DFT results

monoclinic CrSeI [P21/m], isolated sheet, layer number N = 1; DFT (LDA); highest spin magnetic moment among all atomic sites: 3.401 μ_B
trigonal CdHgSSe [P3m1], (11-20)-oriented surface, 6.4 Å thick film; hybrid DFT (HSE06); computed VBM–CBM gap: 2.35 eV
MgCd2HgTe4 [P3m1], (11-20) surface, 4.6 Å film; hybrid DFT (HSE06); average nearest-neighbour interatomic distance: 2.743 Å; film thickness (nucleus to nucleus): 2.792 Å; shortest interatomic distance: 2.725 Å
La2LuScO6 [P3m1], (11-20) surface, 7.4 Å film; hybrid DFT (HSE06); average nearest-neighbour interatomic distance: 2.134 Å; film thickness (nucleus to nucleus): 6.075 Å; shortest interatomic distance: 2.001 Å
γ-molybdenum monocarbide, germanium substituting for molybdenum (GeMo), 1 in every 18 substituted; DFT (PBEsol); energy of substitution: 4.93 eV
triclinic CuS2C2O6F6 [P-1], isolated sheet, 2 layers thick; r2SCAN+D3(BJ); cleavage energy: 0.13 J/m²
413 MAX phase Ti4AlN3, bromine substituting for nitrogen (BrN) (site 2 of 2), 4.17% Br-doped; hybrid DFT (HSE06) (remark: doubtful: a hybrid seldom loses a moment, so this one has probably kept a false state from its start); computed HOMO-LUMO energy gap ΔE_HL: 0.098 eV; total magnetization of the cell: 0.000 μ_B; highest spin magnetic moment among all atomic sites: 0.003 μ_B
ScSi2TaO8 [I-4m2]; SevenNet-0+D3(BJ) (machine-learned potential); Voigt–Reuss–Hill shear modulus: 97.50 GPa; isotropic Young's modulus in the Voigt–Reuss–Hill (VRH) scheme: 255.0 GPa; C11: 399.1 GPa; C12: 88.79 GPa; C13: 147.0 GPa; C33: 439.1 GPa
monoclinic CoC14N2H18O5 [Pm]; DFT (r2SCAN); highest spin magnetic moment among all atomic sites: 2.593 μ_B
orthorhombic La2Pt4Al3Si [C222], gallium substituting for platinum (GaPt) (site 3 of 3), 1 in every 12 substituted; DFT (r2SCAN); density of states N(E) averaged over approximately E_F ± 0.4 eV: 0.524 states/eV per atom
monoclinic calcium peroxide [C2/c]; DFT (r2SCAN); unit-cell edge length a: 7.086 Å; cell parameter along the b axis: 3.557 Å; lattice constant c: 6.690 Å
CaFe2Ni3 [P6/mmm]; DFT (r2SCAN); density of states N(E) averaged over approximately E_F ± 0.4 eV: 0.516 states/eV per atom; spin polarisation near the Fermi level: -49.22 %; highest spin magnetic moment among all atomic sites: 3.023 μ_B